B2 LaAg was studied in MS0 (remark: doubtful: it includes the strain energy of another functional's geometry), where its formation energy equals -0.32 eV per atom.